First-principles data

| Crystal | Space group | Theory | Result |
|---|---|---|---|
| hexagonal Sc10Ga3Sb3 | P-62m | DFT-r2SCAN | electric field gradient (EFG) V_zz at gallium nuclei 6.68 ×10²¹ V/m²; η of the EFG at Ga 0.35; magnitude of the Ga quadrupole coupling constant 27.6 MHz; highest zero-field quadrupole resonance frequency of the Ga nuclei 14.1 MHz; electric field gradient (EFG) V_zz at antimony nuclei 11.0 ×10²¹ V/m²; η of the EFG at Sb 0.14 |
| orthorhombic FeRu2Ir | Pnma | DFT-r2SCAN | electric field gradient (EFG) V_zz at iron nuclei -0.82 ×10²¹ V/m²; η of the EFG at Fe 0.72 |
| orthorhombic VPd2Au | Cmcm | DFT-r2SCAN | electric field gradient (EFG) V_zz at vanadium nuclei 1.34 ×10²¹ V/m²; η of the EFG at V 0.81; magnitude of the V quadrupole coupling constant 1.69 MHz; highest zero-field quadrupole resonance frequency of the V nuclei 0.337 MHz; electric field gradient (EFG) V_zz at palladium nuclei 3.89 ×10²¹ V/m²; η of the EFG at Pd 0.53 |
| orthorhombic TiNbSn | Cmcm | DFT-r2SCAN | electric field gradient (EFG) V_zz at titanium nuclei -2.69 ×10²¹ V/m²; η of the EFG at Ti 0.74; magnitude of the Ti quadrupole coupling constant 16.0 MHz; highest zero-field quadrupole resonance frequency of the Ti nuclei 3.24 MHz; electric field gradient (EFG) V_zz at niobium nuclei 6.00 ×10²¹ V/m²; η of the EFG at Nb 0.07 |
| antiperovskite Gd3AlC | - | DFT-r2SCAN | electric field gradient (EFG) V_zz at gadolinium nuclei -43.2 ×10²¹ V/m²; η of the EFG at Gd 0.00; magnitude of the Gd quadrupole coupling constant 1327 MHz; highest zero-field quadrupole resonance frequency of the Gd nuclei 664 MHz; electric field gradient (EFG) V_zz at aluminum nuclei -0.19 ×10²¹ V/m²; η of the EFG at Al 0.00 |
| cubic Sc6In2B | Fm-3m | DFT-r2SCAN | electric field gradient (EFG) V_zz at scandium nuclei -5.52 ×10²¹ V/m²; η of the EFG at Sc 0.00; magnitude of the Sc quadrupole coupling constant 29.3 MHz; highest zero-field quadrupole resonance frequency of the Sc nuclei 6.29 MHz; electric field gradient (EFG) V_zz at indium nuclei 0.00 ×10²¹ V/m²; electric field gradient (EFG) V_zz at boron nuclei 0.00 ×10²¹ V/m² |
| monoclinic Ag3OF | C2/m | DFT-r2SCAN | electric field gradient (EFG) V_zz at oxygen nuclei 1.88 ×10²¹ V/m²; η of the EFG at O 0.88; magnitude of the O quadrupole coupling constant 1.16 MHz; highest zero-field quadrupole resonance frequency of the O nuclei 0.313 MHz; electric field gradient (EFG) V_zz at fluorine nuclei -4.29 ×10²¹ V/m²; η of the EFG at F 0.75 |
| MgNb4O10 | P1 | DFT-r2SCAN | electric field gradient (EFG) V_zz at magnesium nuclei 1.46 ×10²¹ V/m²; η of the EFG at Mg 0.65; magnitude of the Mg quadrupole coupling constant 7.02 MHz; highest zero-field quadrupole resonance frequency of the Mg nuclei 1.97 MHz |
| InGa4Al | C2/m | DFT-r2SCAN | electric field gradient (EFG) V_zz at indium nuclei -3.24 ×10²¹ V/m²; η of the EFG at In 0.35; magnitude of the In quadrupole coupling constant 60.5 MHz; highest zero-field quadrupole resonance frequency of the In nuclei 9.99 MHz; electric field gradient (EFG) V_zz at aluminum nuclei -1.73 ×10²¹ V/m²; η of the EFG at Al 0.60 |
| orthorhombic Na8Sb2Se | Immm | r2SCAN+rVV10 | electric field gradient (EFG) V_zz at antimony nuclei -5.86 ×10²¹ V/m²; η of the EFG at Sb 0.04; magnitude of the Sb quadrupole coupling constant 77.0 MHz; highest zero-field quadrupole resonance frequency of the Sb nuclei 23.1 MHz; electric field gradient (EFG) V_zz at selenium nuclei 5.94 ×10²¹ V/m²; η of the EFG at Se 0.47 |
| monoclinic FeCo3B4 | Pm | DFT-r2SCAN | electric field gradient (EFG) V_zz at iron nuclei -4.00 ×10²¹ V/m²; η of the EFG at Fe 0.31 |
| tetragonal CsRb2SiF7 | P4/mbm | DFT-r2SCAN | electric field gradient (EFG) V_zz at cesium nuclei -5.12 ×10²¹ V/m²; η of the EFG at Cs 0.00; magnitude of the Cs quadrupole coupling constant 0.425 MHz; highest zero-field quadrupole resonance frequency of the Cs nuclei 0.091 MHz; electric field gradient (EFG) V_zz at rubidium nuclei -1.03 ×10²¹ V/m²; η of the EFG at Rb 0.60 |
| tetragonal Ba2Ir2GeSi | P4mm | r2SCAN+rVV10 | electric field gradient (EFG) V_zz at germanium nuclei -2.02 ×10²¹ V/m²; η of the EFG at Ge 0.00; magnitude of the Ge quadrupole coupling constant 9.57 MHz; highest zero-field quadrupole resonance frequency of the Ge nuclei 1.60 MHz; electric field gradient (EFG) V_zz at silicon nuclei 0.21 ×10²¹ V/m²; η of the EFG at Si 0.00 |
| monoclinic Zn2ScAsO6 | C2/c | DFT-r2SCAN | electric field gradient (EFG) V_zz at zinc nuclei -1.88 ×10²¹ V/m²; η of the EFG at Zn 0.94; magnitude of the Zn quadrupole coupling constant 5.53 MHz; highest zero-field quadrupole resonance frequency of the Zn nuclei 1.48 MHz; electric field gradient (EFG) V_zz at scandium nuclei 5.23 ×10²¹ V/m²; η of the EFG at Sc 0.12 |
| monoclinic Bi2CoTiO6 | P21/c | r2SCAN+U | electric field gradient (EFG) V_zz at bismuth nuclei -13.0 ×10²¹ V/m²; η of the EFG at Bi 0.52; magnitude of the Bi quadrupole coupling constant 132 MHz; highest zero-field quadrupole resonance frequency of the Bi nuclei 21.6 MHz; electric field gradient (EFG) V_zz at cobalt nuclei 10.4 ×10²¹ V/m²; η of the EFG at Co 0.29 |
| tetragonal La2Rh2In | P4/mbm | DFT-r2SCAN | electric field gradient (EFG) V_zz at lanthanum nuclei -7.56 ×10²¹ V/m²; η of the EFG at La 0.76; magnitude of the La quadrupole coupling constant 37.7 MHz; highest zero-field quadrupole resonance frequency of the La nuclei 7.57 MHz; electric field gradient (EFG) V_zz at rhodium nuclei 9.34 ×10²¹ V/m²; η of the EFG at Rh 0.39 |